* Hg8 S3 Se1 Te4 [C2, monoclinic]: Stillinger-Weber (force field) bulk modulus 51 GPa
* B2NP [Pmc21]: DFT (PBEsol) bulk modulus 235 GPa
* Mo3 Ru5 [P-6m2, hexagonal]: PET-MAD-S 1.6 (machine-learned potential) bulk modulus 226 GPa
* Ca2SiGeO6 [Fm-3m]: HISS bulk modulus 242 GPa
* Pd3 Pt5 [P4/mmm, tetragonal]: EAM (force field) bulk modulus 271 GPa
* monoclinic V6C5 [C2/m, monoclinic]: PET-MAD-S 1.6 (machine-learned potential) bulk modulus 213 GPa
* Co1 Fe5 [P-1, triclinic]: r2SCAN meta-GGA bulk modulus 186 GPa
* Co1 Fe5 Rh2 [I4/mmm, tetragonal]: r2SCAN meta-GGA bulk modulus 206 GPa